Calculated properties

transition-state theory on r2SCAN+rVV10 gives one Sb adatom at the A step of Ir(111), the step with a square microfacet (remark: this method missed its lab check on barriers) an edge-diffusion jump rate per path along the base of the step at 25 °C of 0.79 s⁻¹, an edge-diffusion jump rate per path along the base of the step at 100 °C of 270 s⁻¹, an edge-diffusion jump rate per path along the base of the step at 250 °C of 200000 s⁻¹ and an edge-diffusion jump rate per path along the base of the step at 400 °C of 8.1e+06 s⁻¹.

r2SCAN predicts that an In atom (neighbours O at 2.01, 2.05, 2.07, 2.25 and 2.44 Å; nearest metal In at 3.06 Å; 2.28 Å from the defect) at an O vacancy (charge +2; the missing O was bonded to 3 In and 1 Ga; nearest metals In at 2.3 Å, In at 2.4 Å, Ga at 2.4 Å, In at 2.5 Å and Ga at 3.7 Å) in amorphous In-Ga-Zn oxide (In:Ga:Zn = 3:2:1) (remark: not checked against measurements; a learned potential made the glass; without the cell's charged background, about 0.2 eV higher per unit of positive charge; with the core hole its sign may differ) has an initial-state In 1s core-level binding energy shift relative to the In average in the defect-free film of 0.57 eV and an initial-state In 1s core-level binding energy shift relative to the same atom in the defect-free structure of 0.62 eV.

harmonic transition-state theory on rev-vdW-DF2 gives CH2NH2* dissociating to CHNH2* + H* on Al/Cu-terminated θ-CuAl2(101) (remark: this method missed its lab check on barriers) a log10 of the forward rate constant in s⁻¹ at 200 °C of 0.2, a log10 of the forward rate constant in s⁻¹ at 300 °C of 2.4, a log10 of the forward rate constant in s⁻¹ at 400 °C of 4.0 and a log10 of the reverse rate constant in s⁻¹ at 300 °C, per site at unit coverages of 6.3.

PBEsol predicts that W_Ti at the coherent C54-TiSi2(001)/O-terminated SiO2(0001) (α-quartz) interface (one solute atom in 0.59 nm², cells matched 1:1 at the surfaces, in-plane twist 0.1°, SiO2 strains -2.9% and -3.4%, abc setting ordered shortest to longest) (remark: not checked against measurements; an idealized interface, with no sites tried inside the SiO2) has a solute segregation energy to the energetically preferred site from a substitutional site in bulk TiSi2 (negative if bound) of 0.19 eV.

r2SCAN predicts that Sr-Hf co-doped wurtzite GaN with 8.33% Sr and 8.33% Hf on the cation sites (fully relaxed Ga40Sr4Hf4N48 supercell, one special quasi-random structure) (remark: not checked against measurements) has a longitudinal acoustic velocity along c (open circuit) of 6.87 km s⁻¹.

DD-PBE0 on HSE06 geometries predicts that La on Zr's site next to W on Hf's site in HfZrO4 (space group Pc) (polar orthorhombic phase, Hf and Zr in alternate (001) planes, charge -2, spin 3/2, about C1 symmetry, nucleus: Zr with 7 O at 2.05 to 2.25 Å, 3.38 Å from the atom with the most spin) (remark: not checked against measurements) has an e²qQ/h (⁹¹Zr) of -15.9 MHz.

HSE06 gives Li-site Fe in trigonal NbLiO3 (remark: this charge state isn't settled) a shortest Fe–O bond length, q = -3 of 2.04 angstrom and a displacement of Fe from the lattice site in charge state -3 of 0.13 angstrom.

r2SCAN+rVV10 on rev-vdW-DF2 geometries gives an ordered monolayer of the thiol C8H18S (R-SH → RS* + ½ H2, R = octyl) on bare ZrN(100) (3.18 molecules per nm², 1 per cell) (remark: not checked against measurements) a grafting energy per molecule from the vapour onto the ungrafted surface (favourable when negative) of -2.68 eV and a substrate work function before coating of 2.28 eV.

HSE06 gives In-site Bi in ordered In0.5Al0.5P (space group #115) a PL band width W(300 K) for electron capture by the +1 state of 0.27 eV.

ωB97X-D3(BJ) gives the gas-phase protonolysis TS for RhF6 + CH3C(O)OH → Rh(CH3C(O)O)F5 + HF (quartet surface) a r(Rh–F) for the bond being broken of 2.74 angstrom, a MBO of the breaking Rh–F bond of 0.15, a r(H–O) for the bond being broken of 1.70 angstrom, a MBO of the breaking H–O bond of 0.06, an incipient Rh–O bond distance of 2.75 angstrom and a Rh–O Mayer bond order (forming bond) of 0.11.

rev-vdW-DF2 gives the band of the Al-C stretch of CH3 bonded to Al (one mode per cell) at the reacting site after the step AlMe3 → AlMe2* + Me* on clean Mo(110) (cell area 1.1 nm²) (remark: not checked against measurements; the product may have lower forms) an infrared intensity per cell for polarization perpendicular to the surface of 13 km/mol.

LC-ωPBE-D3(BJ)/SMD//B3LYP-D4 gives the oxidation of the Ga–P bond in the GaP cluster model Ga(OH)2(H2O)-PH2 by Cl2 in aqueous solution (microsolvated by 3 additional H2O, c(etchant) = 1 mol/L, oxidation in multiple steps) (remark: this method missed its lab check; no saddle was found, so a constrained structure stands in for it; includes the metal's uptake of water; the metal may hold too few waters) a Gibbs energy of the first transition state relative to the separated reactants, P-Cl forms and Cl-Cl breaks, 25 °C of -6.4 kJ/mol.

PBEsol predicts that the band of the bend of OH bonded to Al and Si (one mode per cell) at the reacting site before the step Al-O-H* + Hf(NMe2)4 → Al-O-Hf(NMe2)3* + HNMe2 (earlier: AlMe3 monomer binds at O-H and loses Me as CH4, then H2O replaces the grafted group's Me with OH, releasing CH4 (twice)) on hydroxylated (101) face of α-cristobalite SiO2 with 4.9 OH nm⁻² present as single silanols (cell area 1.6 nm²) (remark: such values missed their lab check in r2SCAN+rVV10) has a vibrational frequency in the harmonic approximation of 1165 cm^-1.

PBEsol ΔSCF on r2SCAN+rVV10 geometries gives a C atom (in C11H10Co2O5; bonded to O and Co; C-O 1.14 Å, C-Co 1.72 Å) of the adsorbed product of the step CCTBA → CO* + C11H10Co2O5* (CCTBA dissociates at its Co-C bond) on clean Pt(111) (coverage = 0.94/nm2) (remark: not checked against measurements; the program warned about the relaxation's electronic state; the product may have lower forms) a core-level C 1s binding-energy shift (relative to C bonded to O and Co in gaseous CCTBA, a mean over 6 such atoms, after adding the adsorbate-free surface's work function) of -1.23 eV.

r2SCAN on r2SCAN+rVV10 geometries predicts that a Zn atom (in C2H5Zn; bonded to C, and to 3 O of the surface) of the adsorbed product of the step O-H* + ZnEt2 → O-ZnEt* + C2H6 on hydroxylated hexagonal La2O3(0001) (10.0 OH/nm²) (coverage = 0.83/nm2) (remark: one of several forms of this termination; the surface is metastable, as it has a lower form; the product may have lower forms; a little less sure, as it converged slowly) has a Bader charge on Zn in the core-hole state, including the charge of the hole of 1.65 e and a change in adsorbate Bader electron population from the ground state to the core-hole state (overestimates electron transfer) of 0.23.

PBEsol gives the W vacancy on Si-terminated C11b WSi2(101) (ideal cut, lowest-energy termination) (remark: not checked against measurements; a lower form of the defect may exist; may depend on the cell's size; may not be converged with the cell's size; uses lower magnetic states in which it wasn't relaxed; this ideal face wouldn't be stable in equilibrium) a ΔEf^eff vs. stoichiometric bulk at 300 °C of 1.29 eV.

binary-encounter-Bethe (BEB) theory on G0W0 levels//ωB97X-D3(BJ) predicts that gaseous BMe(OH2) (name: aqua(methyl)boron) (remark: this method missed its lab check) has a maximum total electron ionization cross section σ_max of 7.93 Å².

CCSD(T) with measured sublimation enthalpies gives the overall reaction Ni(CO)4(g) + 4 N2O(g) → Ni(s) + 4 CO2(g) + 4 N2(g) a ΔH_298K for the reaction of -13.26 eV.

r2SCAN on r2SCAN+rVV10 geometries predicts that a surface Y atom (bonded to 6 O, and to O of the adsorbate; 1.5 Å below the adsorbate-free surface's top heavy atom; one of 2 alike) beside reacted HCOOH (split into CHO2 (on Y) and H (on O)) on hydroxylated (111) surface of bixbyite-type Y2O3 with a bridging OH coverage of 3.1 nm⁻² (coverage = 0.52/nm2) (remark: other products may be lower) has an atoms-in-molecules (AIM) charge on Y in the ground state of 2.23 e and a Bader charge on Y in the core-hole state, including the charge of the hole of 2.53 e.

PBEsol ΔSCF on r2SCAN+rVV10 geometries predicts that a C atom (in C2H5; bonded to 2 H and C, and to Al of the surface) of reacted GaEt3 (split into C4H10Ga (on Al and N) and C2H5 (on Al)) on bare AlN(10-10) (coverage 1.08 per nm²) (remark: its lab check passed, but had no case like this; other products may be lower) has a C 1s core-level binding energy (CLBE, from the surface's pre-adsorption vacuum level, aligned to one measured peak) of 287.88 eV.

r2SCAN+rVV10//rev-vdW-DF2 gives Ta(CH3)3(NH)Cl2* decomposition to Ta(CH3)3Cl2* and NH* over the N-terminated (10-11) facet of epsilon-TaN (remark: the same calculation in rev-vdW-DF2 missed its lab check; no saddle, and the path may rise further) a top of the proposed energy profile, referenced to the adsorbed reactant of 2.05 eV.

r2SCAN gives Ge_Si at the Si core of the basal-plane 90° Shockley partial dislocation in SiC (space group #186) (4H polytype, Burgers vector 1/3⟨1-100⟩, line along ⟨11-20⟩, glide plane (0001), core structure: glide set, with the double-period reconstruction, one defect per 12.3 Å of line) (remark: this method missed its lab check in Si) a defect–dislocation interaction energy, attraction counted as positive, Fermi energy 0.48 eV above the valence band edge of 0.28 eV and a defect–dislocation interaction energy, attraction counted as positive, Fermi energy 2.4 eV above the valence band edge of 0.28 eV.

r2SCAN+rVV10 gives Zn adatom on free-standing single-layer 1T-PtSe2 with a V_Pt monovacancy (remark: not checked against measurements; may not be converged; a trap on the path costs more to leave; from below, a trap on the path costs more to leave; the highest hop lies on one face, not in the crossing; leaving the opening costs more) a crossing barrier from the lower face to the upper face, with the landed adatom as initial state of 1.68 eV.

PBEsol on rescaled r2SCAN geometries gives one boron atom captured by a single vacancy in Au (space group #225) (equilibrium vacancies, 1 bar B2H6 + 1 bar H2, compound formation excluded) (remark: not checked against measurements) a log10 of the boron solubility (atoms per host atom) at 100 °C of -20.5, a log10 of the boron solubility (atoms per host atom) at 400 °C of -8.6 and a log10 of the boron solubility (atoms per host atom) at 800 °C of -3.0.